NH₂/OH/NH-terminated amorphous Si₂N₂O (1.7, 3.4 and 3.4 groups/nm², respectively), reaction O-H* + BCl3 → O-BCl2* + HCl, in-plane cell area 1.18 nm², pressure of the gas 10 Pa / transition-state theory on r2SCAN+rVV10 (remark: this method missed its lab check on sticking probabilities; a lower path may exist; a proton moves first, over the path's highest saddle; its edge-sharing tetrahedra may be unusually reactive; one patch of a glass that a learned potential made; the adsorbed by-product has given its proton to another atom; the slab has a lower form) / log10 of the reverse rate constant in s⁻¹ (250 °C): 10.2
amorphous MgSiO3, one H2 molecule, at one cell's lowest site, centred 2.43 Å from the nearest atom of the undisturbed glass, closest contact H to O 2.19 Å / r2SCAN on r2SCAN+rVV10 geometries (remark: not checked against measurements; a learned potential made the glass) / solution energy (from the free gas, negative if bound): -0.04 eV
non-crystalline SiBCN with 8 atom % H (represented by Si₂₈B₂₄N₅₄C₈H₁₀), reaction B-C + H2 → B-H + H-C of one molecule with one B-C bond, at one 1.55 Å bond picked as typical, with the attacked B bonded to 2 N and 1 C, and the leaving C to 2 B and 2 Si at angles of 99°, 111° and 118° to the bond, before the molecule comes / r2SCAN+rVV10 (remark: the glass is a bond-switching model) / Bader charge of the attacked B: 2.18 e / Bader charge of the leaving C: -2.74 e
hydroxylated m-HfO₂(1̄11) surface (OH coverage: 2.3 nm⁻² terminal, 2.3 nm⁻² bridging), band of the Si-O stretch of O bonded to two Hf and Si (mixed with the skeletal bend at Si bonded to three C and O; one mode per cell) at the reacting site after the step O-H* + SiMe3(NMe2) → O-SiMe3* + HNMe2, in-plane cell area of 1.3 nm² / rev-vdW-DF2 (remark: the product may have lower forms) / mean length of the stretching bonds: 1.677 Å
fragmentation of the Si(CH₃)₃(OC(CH₃)(CHC(CH₃)(O))) adsorbate into surface-bound Si(CH₃)₂(OC(CH₃)(CHC(CH₃)(O))) and CH₃ species on the molybdenum (110) surface / rev-vdW-DF2 (remark: this method missed its lab check; it probably has a faster way to split; only an estimate, as no saddle converged) / activation barrier from the adsorbed reactant: 0.31 eV / energy of the transition state relative to the gas-phase reactant: -3.07 eV
V₂Al₅Ge₅ [Cmcm], crystal structure from r2SCAN, cell edges a, c, b in order of increasing length / HSE / ballistic conductance per area (across the (001) plane): 0.254 ×10¹⁵ S/m² / ballistic conductance per area (across the (100) plane): 0.171 ×10¹⁵ S/m² / ballistic conductance per area (across the (010) plane): 0.243 ×10¹⁵ S/m² / ballistic conductance per area (across the (110) plane): 0.188 ×10¹⁵ S/m² / ballistic conductance per area (across the (101) plane): 0.193 ×10¹⁵ S/m² / ballistic conductance per area (across the (011) plane): 0.259 ×10¹⁵ S/m²
thermal (plasma-free) ALD of Ir on Ir(211), Ir(acac)(CO)₂ + NH₃ chemistry, doses: 10 Pa for 2 s then 100 Pa for 10 s, with 5 s purges, acac: acetylacetonate / a mean-field microkinetic model on optB88-vdW//rev-vdW-DF2 (worse than guessing on published processes) (remark: this model missed its lab check; every site acts as a step edge in the model; the precursor already loosens a ligand as it lands; the model has no sink for the precursor's carbon, so any that stays limits growth; unlimited, CVD-like growth from an endless supply of gas, with solid C favoured) / net Ir growth per cycle (300 °C): 6.8 atoms/nm² / net Ir growth per cycle (400 °C): 33 atoms/nm²
[CdCl₄]2- (solvent: water), tetrahedral geometry, singlet state / B3LYP-D4/C-PCM with no outer waters / zero-point energy: 7.5 kJ/mol / harmonic wavenumber of the symmetric stretch of the bonds to Cd: 234 cm-1 / coordination number of Cd: 4
gas-phase dissociative ionization e⁻ + InMe2(OAc) → InMe(OAc) + CH3⁺ + 2 e⁻ / B2GP-PLYP-D3(BJ)//ωB97X-D3(BJ) (remark: not checked against measurements) / thermochemical threshold energy at 0 K: 12.49 eV
gas-phase dissociation GeCl3(dmp)⁻ → GeCl3⁻ + dmp, dmp: 3-dimethylaminopropyl / ωB97M-V//ωB97X-D3(BJ) (remark: not checked against measurements) / dissociation energy at 0 K: 0.81 eV
the gas-phase dissociative electron attachment e⁻ + RuOBr4 → RuBr4 + O⁻ / CCSD(T)//ωB97X-D3(BJ) (remark: not checked against measurements; some of this molecule's thresholds have a large triples correction) / thermochemical threshold energy at 0 K: 2.14 eV
Al(N(CH₃)₂)Cl₂ surface species on γ-TiAl(110) cut so that Al forms the outermost layer / rev-vdW-DF2 / zero-point energy change on adsorption: 0.02 eV / net Bader charge on the adsorbate: -1.14 e / work function change on adsorption (one adsorbate per 1.37 nm²): 0.17 eV / highest harmonic wavenumber of the adsorbate: 3005 cm-1
0°-aligned MoS₂ bilayer undergoing interlayer slip from AbA-BcB to AbA-CaC stacking, ε_biaxial = +2%, registry given bottom first, anions in caps / optB86b-vdW (remark: the same calculation in r2SCAN+rVV10 missed its lab check; sensitive to the choice of valence shells) / width of a shear domain wall (Frenkel-Kontorova model): 3.64 nm
native cobalt oxide, modelled as wurtzite CoO(0001) with 5.7 bridging OH/nm², acetic acid adsorbed, A = 1.40 nm² per cell / r2SCAN+rVV10 (remark: not checked against measurements) / molecular adsorption energy (negative if bound): -0.83 eV
H-terminated Si(001)-(2×1) except at the reaction site, reaction F* + H* → HF(g) (recombinative desorption) at the two atoms of one dimer (Ge-F and Ge-H), A = 2.36 nm² per surface cell / r2SCAN+rVV10 / zero-point correction to the activation barrier: -0.08 eV / zero-point correction to the reaction energy (to the separated products): -0.02 eV
a-Al₂O₃ (7.2 F/nm²), surface Al atom (bonded to F and 3 O; 1.6 Å below the adsorbate-free surface's top heavy atom) beside intact adsorbed HF, at a coverage of 0.90/nm² / HSE06 ΔSCF on r2SCAN+rVV10 geometries (remark: its lab check passed, but had no case like this; one small patch, and a learned potential made the glass; the surface is metastable, as it has a lower form; its calibration, in a metal, may not carry over; at best metastable, as a reacted form is lower; a bond of the surface opens) / core-level Al 2p3/2 binding energy (from the vacuum level of the adsorbate-free surface, calibrated to one measured line): 81.07 eV
charge-compensated Ga/Sc co-doped polar orthorhombic Hf₀.₅Zr₀.₅O₂ (Pca2_1) with Ga on 6.25% and Sc on 6.25% of cation sites and vacancies on 3.12% of O sites, mechanically free, single Hf₁₄Zr₁₄Ga₂Sc₂O₆₂ SQS, monodomain, long axis as 1, polarization as 3, sign of P taken from the fluorite reference / GGA-PBEsol (remark: not checked against measurements; a more distorted form of the stress-free polar phase is lower) / piezoelectric constant d33: -2.9 pm/V / piezoelectric constant d31: -4.2 pm/V / piezoelectric constant d32: -2.5 pm/V / piezoelectric constant d15: -3.6 pm/V / piezoelectric constant d24: 8.4 pm/V / piezoelectric constant d33,f of a clamped film (along c): -4.90 pm/V
isolated slab with 5 metal-atom layers built from bulk P21/c Hf₀.₅Zr₀.₅O₂ in the (1̄11) orientation, alternating Hf and Zr planes, 1 O per surface per 44 Å² cell replaced by 2 F each / one-shot HSE06 on r2SCAN+rVV10 orbitals and geometries (remark: this method missed its lab check; the k-mesh can miss a band edge) / ionisation energy (from the bulk band edge, face with the higher vacuum level): 8.14 eV / ionisation energy (from the bulk band edge, face with the lower vacuum level): 8.06 eV
diamond cubic silicon, nearest-neighbor Nᵢ–Ge_Si pair, charge +1, Cs symmetry, local vibrational mode: the 2nd highest of 2 / HSE06 at r2SCAN's lattice / harmonic wavenumber (64-site cell, one k-point): 836 cm-1
amorphous form of AlOF, reaction Al(Me2amd)* + 2 F* → Al vacancy + AlF2(Me2amd)(g) (Me2amd = N,N'-dimethylacetamidinate) at a top Al atom (originally bonded to 4 F and 2 O), surface: rebuilt, cell area: 1.39 nm² / rev-vdW-DF2//r2SCAN+rVV10 (remark: not checked against measurements; one site of one small amorphous model) / desorption energy of the etch product: 4.66 eV
an isolated pair of neutral B and Na atoms, lowest electronic state found, spin-unrestricted / scalar-relativistic r2SCAN / net number of unpaired spins (0.25 Å apart): 2 / net number of unpaired spins (0.3 Å apart): 4 / net number of unpaired spins (0.35 Å apart): 2 / net number of unpaired spins (0.4 Å apart): 2 / net number of unpaired spins (0.45 Å apart): 2 / net number of unpaired spins (0.5 Å apart): 2
clean (0001) surface of cobalt, surface Co atom (bonded to 9 Co, and to C of the adsorbate; 0.1 Å above the adsorbate-free surface's top heavy atom; one of 3 alike) beside reacted GaEt3 (split into C4H10Ga (on Co) and C2H5 (on Co)), at a coverage of 1.19/nm² / PBEsol ΔSCF on r2SCAN+rVV10 geometries (remark: its lab check passed, but had no case like this; its calibration, in a metal, may not carry over; other products may be lower; about the mean of a spin-split line) / core-level Co 2p3/2 binding energy (from the Fermi level, calibrated to one measured line): 778.22 eV
Al(CH₂CHCH₂)Cl₂* dissociation to Al(CH₂CHCH₂)Cl* + Cl* on the NiAl(110) surface exposing both Al and Ni / harmonic transition-state theory on optB88-vdW//rev-vdW-DF2 (remark: the same calculation in rev-vdW-DF2 missed its lab check on barriers) / log10 of the forward rate constant in s⁻¹ (200 °C): 9.4 / log10 of the forward rate constant in s⁻¹ (300 °C): 10.0 / log10 of the forward rate constant in s⁻¹ (400 °C): 10.5 / log10 of the backward rate constant in s⁻¹ (300 °C, per site at unit coverages): 12.9 / log10 of the reaction probability per collision from the gas (300 °C): 0.0
CH₃NCH₂ adsorbed on the Si-terminated TiSi(210) surface (b < c < a) / RPBE//rev-vdW-DF2 (remark: the same calculation in rev-vdW-DF2 missed its lab check on binding energies) / harmonic free energy of adsorption at 10 Pa (200 °C): 0.72 eV / harmonic free energy of adsorption at 10 Pa (300 °C): 1.00 eV / harmonic free energy of adsorption at 10 Pa (400 °C): 1.27 eV